DFT results

Formula & Symmetry & Case & Functional & Remark & Result \\
\hline
inward diffusion of N at the Si/Ti-terminated TiSi(210) surface & - & axes b < c < a, the most weakly bound atom of an adsorbed layer of 5.1 N atoms/nm² (5 per cell), with the others left on the surface, from its most stable site on the surface to that up to 2.15 Å deep & rev-vdW-DF2 + harmonic transition-state theory & not checked against measurements & log10 of the rate constant in s⁻¹ (200 °C) 0.7; log10 of the rate constant in s⁻¹ (300 °C) 2.8; log10 of the rate constant in s⁻¹ (400 °C) 4.3 \\
amorphous indium gallium zinc oxide with an atomic ratio of In:Ga:Zn = 10:1:1 & - & Ga atom (with a share of the trapped electrons; neighbours O at 1.84, 1.88 and 1.94 Å; nearest metal In at 2.90 Å; 1.72 Å from the defect) at an O vacancy (charge 0; the missing O was bonded to 3 In and 1 Ga; nearest metals Ga at 1.7 Å, In at 1.9 Å, In at 2.4 Å, In at 2.9 Å and In at 3.5 Å) & LAK on r2SCAN geometries & such values missed their lab check; a learned potential made the glass & quadrupole coupling C_Q of ⁷¹Ga 13.4 MHz; field-gradient asymmetry η 0.53 \\
WSe2 & - & recoiling Se atom, 2H polytype, bonded to 3 W, 150-atom cell at 0 K, at r2SCAN+rVV10's lattice, kicked along [-1 0.24 0.76 0.03], 38° from pointing at a bonded neighbour, on a line that passes 1.0 Å from the Se atom 3.1 Å ahead & r2SCAN molecular dynamics & - & greatest kinetic energy of any other atom (after a recoil of 27.1 eV) 6.3 eV; greatest kinetic energy of any other atom (after a recoil of 29.7 eV) 7.5 eV \\
Si(100)-(2×1), with one H on each dimer atom, after adding 2.5 HCl per nm² & - & one impact of a neutral 25 eV Ar atom, θ = 0° from the surface normal, impact parameter b = 0.89 Å (H, depth 0.8 Å) and 0.40 Å (Si, depth 2.1 Å), T$_{slab}$ = 0 K, depth = 0 at the topmost host atom, negative above & r2SCAN molecular dynamics & one trajectory, not a mean & gain in potential energy (at 1.2 fs) -0.01 eV; gain in potential energy (at 7.1 fs) 0.11 eV; gain in potential energy (at 13.1 fs) 0.87 eV; gain in potential energy (at 19 fs) 2.32 eV; gain in potential energy (at 25.6 fs) 6.29 eV; gain in potential energy (at 31.2 fs) 11.70 eV \\
amorphous InGaZnO$_{4}$ slab bearing 6.9 OH per square nanometer of surface & - & band of the Si-Cl stretch of Cl bonded to Si (mixed with the Si-Si stretch of Si bonded to three Cl and Si; the higher in wavenumber of 2 such; one mode per cell) at the reacting site after the step O-H* + O-Si(SiCl3)Cl2* → (O)2Si(SiCl3)Cl* + HCl (earlier: Si2Cl6 binds at O-H and loses Cl as HCl; SiCl3 = trichlorosilyl), 1.2 nm² surface cell & PBEsol & one small patch, and a learned potential made the glass; another conformer than in r2SCAN+rVV10; the product may have lower forms & mean length of the stretching bonds 2.074 Å \\
monoclinic ZrO$_{2}$ & - & V$_\text{O}$–Ge$_\text{Zr}$ center, charge +1, spin 1/2, on the O site with 3 Zr at a mean 2.09 Å, about C1 symmetry, nucleus: Zr with 7 O at 2.06 to 2.28 Å, 3.72 Å from the atom with the most spin & DD-PBE0 on HSE06 geometries & this charge is never the stable one; the isotropic part is numerically unsure by about 3 MHz; the isotropic part lacks core polarization & isotropic ⁹¹Zr hyperfine coupling a -4.38 MHz \\
amorphous In-Ga mixed oxide with a molar In-to-Ga ratio of 1:1 & - & O atom (bonded to 1 In and 2 Ga; 3.47 Å from the defect) at interstitial H (charge -1; as a hydroxyl; nearest metals Ga at 2.4 Å, In at 2.5 Å, In at 2.6 Å, Ga at 2.6 Å and Ga at 2.8 Å) & r2SCAN & such values missed their lab check; a learned potential made the glass; it may ionize in a larger cell; metals trap two of the electrons, and in HSE06 such forms are almost never as stable as charge +1; includes a lasting rearrangement of the glass & quadrupole coupling C_Q of ¹⁷O 4.87 MHz; field-gradient asymmetry η 0.25 \\
TaN & Fm$\bar{3}$m & free-standing 0.88 nm thick (100) film, 4-layer slab at 300 K, current in the [011] direction & PBEsol + non-self-consistent spin-orbit coupling on rescaled r2SCAN geometries & not checked against measurements & ballistic conductance per width (Fermi level shifted by -0.2 eV) 15.8 G₀/nm; ballistic conductance per width (Fermi level shifted by -0.1 eV) 15.9 G₀/nm; ballistic conductance per width (Fermi level shifted by +0.1 eV) 16.7 G₀/nm; ballistic conductance per width (Fermi level shifted by +0.2 eV) 16.9 G₀/nm \\